Task: estimate the optB88-vdW//rev-vdW-DF2 result for the reaction RhO(MeCp)* → RhO* + (MeCp)* on Rh(100) (remark: this method puts whole depositions too far uphill; a bond is so stretched that an adsorbate may be little more than its pieces).
Answer: reaction energy (each species adsorbed separately) -0.26 eV

Q: What does LAK on r2SCAN geometries give for an O atom (bonded to 3 In and 1 Zn; 3.04 Å from the defect) at an O vacancy with one H 2.4 Å away (charge -1; as H on metal; the missing O was bonded to 2 In, 1 Ga and 1 Zn; the metals nearest to the vacant site are In at 1.5 Å, In at 1.8 Å, Zn at 2.6 Å, Ga at 2.9 Å and Zn at 3.7 Å) in amorphous In-Ga-Zn oxide (In:Ga:Zn = 5:1:3) (remark: such values missed their lab check; a learned potential made the glass; it may ionize in a larger cell; metals trap two of the electrons, and in HSE06 such forms are almost never as stable as charge +1)?
A: The quadrupole coupling C_Q of ¹⁷O is -1.37 MHz.

Q: What does HISS give for O vacancy in the vicinity of the a-SiO2/a-ZrO2 interface (at a depth of 1.3 Å in amorphous ZrO2 from interface 2, 3-fold coordinated by Zr) (remark: one site in one model; a metastable level in HSE06; the same calculation in HSE06 missed its lab check)?
A: The transition level above valence band of amorphous ZrO2 (+1/0) is 4.45 eV.

Q: What does PBEsol on HSE06 geometries give for a Rh substitutional on Si (Rh_Si) in β-Si3N4 (charge state -1, total spin 1, approximate point group C1)?
A: The net spin on all the N atoms is 0.74 electrons, the net spin on all the Rh atoms is 1.12 electrons and the net spin on all the Si atoms is 0.14 electrons.